- Ti$_4$WSi$_3$ (I4/mcm): DFT (r2SCAN) total magnetic moment per atom 0.00 μB per atom